{"formula": "Sc₁₇CO₆N₁₀", "sg": "#12", "xc": "PBEsol", "E_form [eV atom⁻¹]": -2.4}
{"formula": "Y₄HgMo₃O₁₆", "sg": "#13", "xc": "r2SCAN", "E_form [eV atom⁻¹]": -2.8}
{"formula": "LaAsSe", "sg": "#62", "xc": "r2SCAN", "E_form [eV atom⁻¹]": -1.8}
{"formula": "Gd₃Y₁₃O₂₄", "sg": "#1", "xc": "r2SCAN", "E_form [eV atom⁻¹]": -3.8}
{"formula": "Zn₂ZrTiN₄", "sg": "#156", "xc": "PBEsol", "E_form [eV atom⁻¹]": -0.9}
{"formula": "DyRhZn₂", "sg": "#225", "xc": "PBEsol", "E_form [eV atom⁻¹]": -0.4}
{"formula": "β-SrCN2", "sg": "R-3m", "xc": "r2SCANh", "E_form [eV atom⁻¹]": -1.0, "experimental value": "SrCN2 (phase not stated): formation enthalpy -72.5 kcal/mol (298 K)"}
{"formula": "Li₂CuSi₂", "sg": "#141", "xc": "r2SCAN", "E_form [eV atom⁻¹]": 0.0}
{"formula": "La₄LuBiV₆O₂₄", "sg": "#5", "xc": "r2SCAN", "E_form [eV atom⁻¹]": -3.1}
{"formula": "Ti2SeS3", "sg": "P-3m1", "xc": "r2SCAN+rVV10", "E_form [eV atom⁻¹]": -1.5}
{"formula": "K₂ZnTe₂", "sg": "#72", "xc": "r2SCAN", "E_form [eV atom⁻¹]": -1.1}
{"formula": "TlPb₂LaSnSe₅", "sg": "#160", "xc": "r2SCAN", "E_form [eV atom⁻¹]": -1.0}